We ran r²SCAN+rVV10 on the etch step (*Ge)2(*GeH)GeH + H2O(g) + H2O(g) → (*Ge)(*GeH)GeH(OH) + *GeH + H2O(g) (H2O breaking the Ge-Ge back bond, with a second H2O as the proton's relay) on dimerized Ge(100)-(2×1) with one terminal Ge-H bond per dimer atom (1.28 nm² cell) and found that its length of the new Ge-O bond in the product is 1.79 Å and its length of the new Ge-H bond in the product is 1.54 Å.